DFT results

| Formula | System | Method | Remark | log10 of the site-normalized net reaction rate in s⁻¹ at 150 °C, with competing channels neglected | log10 of the site-normalized net reaction rate in s⁻¹ at 250 °C, with competing channels neglected | log10 of the site-normalized net reaction rate in s⁻¹ at 350 °C, with competing channels neglected |
|---|---|---|---|---|---|---|
| amorphous SiO2 with 4.1 OH per 100 Å² of surface | reaction O-H* + HfCp(NMe2)3 → O-Hf(C5H5)(NMe2)2* + HNMe2 (HfCp(NMe2)3 = (cyclopentadienyl)tris(dimethylamido)hafnium) at a full inhibitor layer of (dimethylamino)trimethylsilane (bound by SiMe3(NMe2) + H* → SiC3H9* + C2H7N; 2.8 per nm²), lateral cell area 1.45 nm², under 10 Pa of gas | transition-state theory on ωB97M-V//r2SCAN+rVV10 | not checked against measurements; a spectator ligand has slipped on or left its metal; from a constrained structure, not a true saddle; one patch of a glass that a learned potential made; the slab has a lower form; with estimated vibrations | -20.4 | -17.4 | -15.4 |